Computed values

AsIn₃Te₄Zn (#1), Cu atom occupying a Zn lattice site, sublattice concentration 1/4; r2SCAN; substitutional energy: 1.34 eV
cadmium selenide (CdSe) (#59), (100) facet, film thickness 8.6 Å; HSE06; E_vac − E_VBM: 6.34 eV; vs experiment: CdSe (wurtzite, P63mc): ionisation energy 6.62 eV (photothreshold)
ordered In₀.₆Ga₀.₄As₀.₂Sb₀.₈ (#44); r²SCAN+D4; E_form: -0.23 eV per atom
Co₃Cu (#166); PBEsol; incompressibility: 218 GPa
TiCoNi2Si2 (P21/m), neutral Ni vacancy (4-fold site), 24-atom cell, from the pure elements; r2SCAN; defect formation enthalpy ΔH_f: 1.72 eV
MnFe2MgN (P4/mmm); LDA; net magnetization: 0.90 Bohr magnetons per atom
PtPd3Au2 (P4/mmm), neutral Pt-on-Au antisite, 24-atom cell; r²SCAN-L; density of states N(E) averaged over approximately E_F ± 0.4 eV: 1.173 states/eV per atom
F₆HgRbSc (#149); evGW0@r²SCAN; calculated largest eigenvalue gap in the neighborhood of the Fermi level: 7.509 eV; calculated HOMO-LUMO gap: 7.509 eV